{"compound": "amorphous InGaZnO4 of low density (5.24 g/cm³)", "system": "Zn atom (neighbours O at 1.92, 1.95, 1.95 and 2.20 Å; nearest metal Zn at 2.83 Å), defect-free, quenched sample 8", "method": "r2SCAN", "remark": "not checked against measurements; a learned potential made the glass", "Zn 1s binding energy shift without final-state effects, relative to the Zn average in the defect-free film [eV]": 0.00}
{"compound": "In-Ga-Zn oxide (amorphous, 2:1:1 metal atomic ratio)", "system": "Zn atom (bonded to 4 O; to 5 O without the defect; 2.05 Å from the defect) at an O vacancy (charge 0; the missing O was bonded to 2 Ga and 1 Zn; nearest metals Ga at 1.4 Å, Ga at 1.5 Å, Zn at 2.1 Å, Ga at 2.8 Å and Ga at 3.7 Å)", "method": "r2SCAN", "remark": "not checked against measurements; a learned potential made the glass; with the core hole its sign may differ", "Zn 1s binding energy shift without final-state effects, relative to the Zn average in the defect-free film [eV]": 0.69, "initial-state ΔBE(Zn 1s) vs. the same atom without the defect [eV]": 0.40}